Calculated properties

r²SCAN gives AuAg₈Pt₂ in C2/m an unscreened Drude plasma frequency ħω_p of 6.14 eV, a minimum unscreened plasma energy over polarizations of 6.02 eV, a plasmonic figure of merit −ε′/ε″ at 633 nm of 0.88, a solar absorptance at zero transmittance of 28 %, a luminous transmittance of a 10 nm thick film of 35 % and a width of the hyperbolic region of 0.00 eV.

r²SCAN predicts that Pt₂TaTi in P4/mmm has an unscreened Drude plasma frequency ħω_p of 6.09 eV, a minimum unscreened plasma energy over polarizations of 6.03 eV, a lowest plasmon frequency of 13.49 eV, a plasmonic figure of merit −ε′/ε″ at 633 nm of 0.24, a solar absorptance at zero transmittance of 39 % and a luminous transmittance of a 10 nm thick film of 19 %.

r²SCAN gives ZnRh₂Ti in P4/mmm an unscreened Drude plasma frequency ħω_p of 2.57 eV, a minimum unscreened plasma energy over polarizations of 2.36 eV, a lowest plasmon frequency of 13.78 eV, a solar absorptance at zero transmittance of 42 %, a luminous transmittance of a 10 nm thick film of 13 % and a width of the hyperbolic region of 0.00 eV.

r²SCAN predicts that Ti4InPN2 in P-6m2 has an unscreened Drude plasma frequency ħω_p of 2.76 eV, a minimum unscreened plasma energy over polarizations of 2.68 eV, a lowest plasmon frequency of 15.99 eV, a solar absorptance at zero transmittance of 44 %, a luminous transmittance of a 10 nm thick film of 22 % and a width of the hyperbolic region of 0.00 eV.

r²SCAN gives MnNb₂Ta₂ in I4/mmm an unscreened Drude plasma frequency ħω_p of 6.26 eV, a minimum unscreened plasma energy over polarizations of 4.69 eV, a lowest plasmon frequency of 21.04 eV, a plasmonic figure of merit −ε′/ε″ at 633 nm of 0.11, a solar absorptance at zero transmittance of 35 % and a luminous transmittance of a 10 nm thick film of 16 %.

r²SCAN gives PtPd₂Ta in I4̄m2 an unscreened Drude plasma frequency ħω_p of 4.51 eV, a minimum unscreened plasma energy over polarizations of 4.45 eV, a lowest plasmon frequency of 23.70 eV, an interband absorption edge of 0.57 eV, a solar absorptance at zero transmittance of 47 % and a luminous transmittance of a 10 nm thick film of 17 %.

r²SCAN predicts that GaIn₄Mg in Pmmm has an unscreened Drude plasma frequency ħω_p of 8.02 eV, a minimum unscreened plasma energy over polarizations of 7.01 eV, a lowest plasmon frequency of 11.55 eV, a plasmonic figure of merit −ε′/ε″ at 633 nm of 1.9, a solar absorptance at zero transmittance of 13 % and a luminous transmittance of a 10 nm thick film of 13 %.

r²SCAN predicts that TiAs2 in C2/m has an unscreened Drude plasma frequency ħω_p of 2.91 eV, a minimum unscreened plasma energy over polarizations of 2.25 eV, a lowest plasmon frequency of 19.29 eV, a solar absorptance at zero transmittance of 45 %, a luminous transmittance of a 10 nm thick film of 21 % and a width of the hyperbolic region of 0.00 eV.

r²SCAN gives Al₂PdV in P4/mmm an unscreened Drude plasma frequency ħω_p of 2.92 eV, a minimum unscreened plasma energy over polarizations of 2.59 eV, a lowest plasmon frequency of 17.56 eV, a solar absorptance at zero transmittance of 44 %, a luminous transmittance of a 10 nm thick film of 17 % and a width of the hyperbolic region of 0.00 eV.

r²SCAN predicts that Ni5CuGe2 in Pbam has an unscreened Drude plasma frequency ħω_p of 3.49 eV, a minimum unscreened plasma energy over polarizations of 3.25 eV, a lowest plasmon frequency of 18.46 eV, a plasmonic figure of merit −ε′/ε″ at 633 nm of 0.55, a solar absorptance at zero transmittance of 36 % and a luminous transmittance of a 10 nm thick film of 24 %.

r²SCAN gives InPt₈Y₃ in R3m an unscreened Drude plasma frequency ħω_p of 3.13 eV, a minimum unscreened plasma energy over polarizations of 3.02 eV, a lowest plasmon frequency of 12.54 eV, a solar absorptance at zero transmittance of 42 %, a luminous transmittance of a 10 nm thick film of 15 % and a width of the hyperbolic region of 0.00 eV.

r²SCAN predicts that VTi₃N₄ in Pm3̄m has an unscreened Drude plasma frequency ħω_p of 3.57 eV, a lowest plasmon frequency of 12.38 eV, a plasmonic figure of merit −ε′/ε″ at 633 nm of 0.82, a solar absorptance at zero transmittance of 36 %, a luminous transmittance of a 10 nm thick film of 43 % and a mean interband ε″ (800–2500 nm) of 45.